First-principles data

With DFT-r2SCAN, we obtain for Co2Al2Ge (P-3m1) a magnetization M of 0.00 Bohr magnetons per atom.
With r²SCAN+U, we obtain for Li7Mn2O6F3 (R-3) (remark: the magnetic order is undecided) a magnetization M of 0.33 Bohr magnetons per atom.
With r²SCAN+rVV10, we obtain for NaCa2AlSi2 (Ibam) a magnetization M of 0.00 Bohr magnetons per atom.
With rev-vdW-DF2, we obtain for LiCa3F6 (R-3m) a magnetization M of 0.00 Bohr magnetons per atom.
Calculations on NaBiF4 (R-3m) with DFT-PBE yield a magnetization M of 0.00 Bohr magnetons per atom.
With DFT-r2SCAN, we obtain for Ba2NiPdH5 (I4mm) a magnetization M of 0.03 Bohr magnetons per atom.
With DFT-r2SCAN, we obtain for ZrGa2 (Fd-3m) a magnetization M of 0.00 Bohr magnetons per atom.
Calculations on CuMg4AsS3 (P3m1) with DFT-HSE06 yield a magnetization M of 0.00 Bohr magnetons per atom.
Calculations on Li2TlLuO4 (Pmc2_1) with DFT-r2SCAN yield a magnetization M of 0.00 Bohr magnetons per atom.
With DFT-r2SCAN, we obtain for Ca2B2O5 (P2_1/c) a magnetization M of 0.00 Bohr magnetons per atom.
Calculations on ThBeGe (P-6m2) with DFT-r2SCAN yield a magnetization M of 0.00 Bohr magnetons per atom.
With r²SCAN+rVV10, we obtain for C40 TaSi2 (P6222) a magnetization M of 0.00 Bohr magnetons per atom.
Calculations on PbMo2O6 (P4/mmm) with DFT-r2SCAN yield a magnetization M of 0.00 Bohr magnetons per atom.
Calculations on Bi2TeF4 (R-3m) with DFT-r2SCAN yield a magnetization M of 0.00 Bohr magnetons per atom.
With DFT-r2SCAN, we obtain for BaCaTi2O6 (I4mm) a magnetization M of 0.00 Bohr magnetons per atom.
With DFT-r2SCAN, we obtain for Li2GaAlTe4 (I-4) a magnetization M of 0.00 Bohr magnetons per atom.